crystal  space group  case  functional  remark  top optical phonon [cm-1]
HfSSe  P3m1  +3% biaxial strain in the (0001) plane, other dimensions held  LDA  without LO-TO splitting  284